Compound; System; Functional; Result
beta-Si₃N₄; Bi_{Si} defect, spin-1/2 center with charge -2, near-Cs symmetry; DD-PBE0 on HSE06 geometries; "sum of Bi atomic spin populations 0.49 electrons; sum of N atomic spin populations 0.42 electrons; sum of Si atomic spin populations 0.09 electrons"
ZnO; Bi_{Zn} defect, charge state +2, total spin 1/2, approximate point group C3v; HSE06; "sum of Bi atomic spin populations 0.14 electrons; sum of O atomic spin populations 0.82 electrons; sum of Zn atomic spin populations 0.04 electrons"